Calculated properties

* the reaction BH2I* → BHI* + H* on Mo(321): harmonic transition-state theory on optB88-vdW//rev-vdW-DF2 (remark: the same calculation in rev-vdW-DF2 missed its lab check on barriers) log10 kf(200 °C) in s⁻¹ 6.8, log10 kf(300 °C) in s⁻¹ 7.9, log10 kf(400 °C) in s⁻¹ 8.7, log10 of the reverse reaction rate per site in s⁻¹ at unit coverages and 300 °C 8.3, log₁₀ of the surface reaction probability per collision from the gas phase at 300 °C 0.0
* reaction Ru(acac)(CO)* → Ru(acac)* + CO* on Ru(10-11), acac: acetylacetonate: harmonic transition-state theory on r2SCAN+rVV10//rev-vdW-DF2 (remark: the same calculation in rev-vdW-DF2 missed its lab check on barriers) log10 kf(200 °C) in s⁻¹ 7.1, log10 kf(300 °C) in s⁻¹ 8.2, log10 kf(400 °C) in s⁻¹ 8.9